Simulation summary

1. orthorhombic ScLaSi₂ (space group Amm2): PBEsol polycrystalline Poisson's ratio ν (Hill average) 0.268, vL (polycrystal) 5.559 km s⁻¹, shear sound speed (polycrystalline) 3.129 km s⁻¹, Debye temperature derived from elastic moduli 372.0 K
2. L12 Pd₃Sn (space group Pm3̄m): PBEsol polycrystalline Poisson's ratio ν (Hill average) 0.334, vL (polycrystal) 4.815 km s⁻¹, shear sound speed (polycrystalline) 2.405 km s⁻¹, Debye temperature derived from elastic moduli 320.8 K
3. cubic NbCo₄Al (space group F4̄3m): HSE06 polycrystalline Poisson's ratio ν (Hill average) 0.332, vL (polycrystal) 6.595 km s⁻¹, shear sound speed (polycrystalline) 3.311 km s⁻¹, Debye temperature derived from elastic moduli 486.8 K
4. monoclinic Gd₂La₂O₃N (space group Pm): r2SCAN polycrystalline Poisson's ratio ν (Hill average) 0.254, vL (polycrystal) 5.423 km s⁻¹, shear sound speed (polycrystalline) 3.114 km s⁻¹, Debye temperature derived from elastic moduli 408.5 K